First-principles data

Q: What does DFT-r2SCAN give for RhZnBi₂O₆ [R3]?
A: The mean Bader charge (Bi) is 1.98 e, the mean Bader charge (Zn) is 1.38 e, the mean Bader charge (Rh) is 1.51 e and the mean Bader charge (O) is -1.14 e.

Task: estimate the DFT-r2SCAN result for AlGaCuZr [Pmmm].
Answer: mean Bader charge (Zr) 1.24 e, mean Bader charge (Cu) -0.73 e, mean Bader charge (Ga) -0.80 e and mean Bader charge (Al) 0.30 e

Q: What does DFT-r2SCAN give for Sn₆SiO₈ [F4̄3m]?
A: The mean Bader charge (Sn) is 1.37 e, the mean Bader charge (Si) is 3.29 e and the mean Bader charge (O) is -1.44 e.

Q: What does DFT-r2SCAN give for TaLaN₃ [C2/m]?
A: The mean Bader charge (La) is 1.94 e, the mean Bader charge (Ta) is 2.51 e and the mean Bader charge (N) is -1.48 e.

Task: estimate the DFT-r2SCAN result for Ce4N2Se3 [C2/c].
Answer: mean Bader charge (Ce) 1.81 e, mean Bader charge (N) -1.66 e and mean Bader charge (Se) -1.31 e

Q: What does DFT-r2SCAN give for InRuCsH₆ [P312]?
A: The mean Bader charge (Cs) is 0.83 e, the mean Bader charge (Ru) is 0.20 e, the mean Bader charge (In) is 1.15 e and the mean Bader charge (H) is -0.36 e.

Q: What does r²SCAN+rVV10 give for ReOF₄ [C2/c]?
A: The mean Bader charge (Re) is 3.04 e, the mean Bader charge (O) is -0.62 e and the mean Bader charge (F) is -0.60 e.

Task: estimate the DFT-r2SCAN result for Ca4GeP4 [P42/nmc].
Answer: mean Bader charge (Ca) 1.45 e, mean Bader charge (Ge) 0.50 e and mean Bader charge (P) -1.58 e

Task: estimate the DFT-r2SCAN result for RhZrMg [P4/nmm].
Answer: mean Bader charge (Mg) 1.45 e, mean Bader charge (Zr) 0.97 e and mean Bader charge (Rh) -2.37 e

Q: What does DFT-r2SCAN give for ScCo2SiC [Cmcm]?
A: The mean Bader charge (Sc) is 1.73 e, the mean Bader charge (Co) is -0.30 e, the mean Bader charge (Si) is 0.15 e and the mean Bader charge (C) is -1.28 e.

Q: What does DFT-r2SCAN give for Fe₈HfY₃ [R3m]?
A: The mean Bader charge (Y) is 1.41 e, the mean Bader charge (Hf) is 1.16 e and the mean Bader charge (Fe) is -0.67 e.

Q: What does r²SCAN+rVV10 give for RuTlNaCl₆ [C2]?
A: The mean Bader charge (Na) is 0.89 e, the mean Bader charge (Tl) is 0.81 e, the mean Bader charge (Ru) is 1.43 e and the mean Bader charge (Cl) is -0.52 e.

Task: estimate the DFT-r2SCAN result for SnCaF₆ [P312].
Answer: mean Bader charge (Ca) 1.72 e, mean Bader charge (Sn) 2.86 e and mean Bader charge (F) -0.76 e

Q: What does r²SCAN+rVV10 give for C₆H₄Cl₃N [P2₁]?
A: The mean Bader charge (C) is 0.15 e, the mean Bader charge (H) is 0.27 e, the mean Bader charge (N) is -1.23 e and the mean Bader charge (Cl) is -0.24 e.

Q: What does DFT-r2SCAN give for Ni₂La [P6/mmm]?
A: The mean Bader charge (La) is 1.43 e and the mean Bader charge (Ni) is -0.71 e.

Task: estimate the DFT-r2SCAN result for Zn₂ScBa [P4/mmm].
Answer: mean Bader charge (Ba) 0.98 e, mean Bader charge (Sc) 1.43 e and mean Bader charge (Zn) -1.21 e

Task: estimate the DFT-r2SCAN result for Ti₄Cu₃O₁₂ [Im3̄].
Answer: mean Bader charge (Cu) 1.31 e, mean Bader charge (Ti) 2.37 e and mean Bader charge (O) -1.12 e

Q: What does r²SCAN+rVV10 give for PdY₇Se₅ [Cmcm]?
A: The mean Bader charge (Y) is 1.57 e, the mean Bader charge (Pd) is -2.74 e and the mean Bader charge (Se) is -1.65 e.

Task: estimate the DFT-r2SCAN result for EuNpN3 [Imma].
Answer: mean Bader charge (Eu) 1.78 e, mean Bader charge (Np) 2.35 e and mean Bader charge (N) -1.38 e

Task: estimate the DFT-r2SCAN result for Ga₂PdZr [Pnma].
Answer: mean Bader charge (Zr) 1.53 e, mean Bader charge (Pd) -0.93 e and mean Bader charge (Ga) -0.30 e

Task: estimate the r²SCAN+rVV10 result for C₁₆H₂₈N₂O₁₀PtS₄ [P1̄].
Answer: mean Bader charge (N) -1.12 e, mean Bader charge (H) 0.24 e, mean Bader charge (Pt) 0.28 e, mean Bader charge (C) 0.48 e, mean Bader charge (O) -1.23 e and mean Bader charge (S) -0.04 e

Q: What does DFT-r2SCAN give for Ca3NiAl3Ge2 [P-62m]?
A: The mean Bader charge (Ca) is 1.32 e, the mean Bader charge (Ni) is -1.78 e, the mean Bader charge (Al) is 0.62 e and the mean Bader charge (Ge) is -2.03 e.

Task: estimate the r²SCAN+U result for VRaOF₄ [Fdd2].
Answer: mean Bader charge (Ra) 1.80 e, mean Bader charge (V) 2.23 e, mean Bader charge (O) -0.91 e and mean Bader charge (F) -0.78 e

Task: estimate the DFT-r2SCAN result for Hg₂Ho [P6/mmm].
Answer: mean Bader charge (Ho) 1.57 e and mean Bader charge (Hg) -0.79 e